ScAlN<sub>2</sub> (P4/mmm) / r2SCAN+rVV10 / energy of mixing from ScN and AlN in the Fm-3m structure 221.0 meV/atom
ScAl<sub>3</sub>N<sub>4</sub> (Pm-3m) / DFT (r2SCAN) / energy of mixing from ScN and AlN in the Fm-3m structure 192.8 meV/atom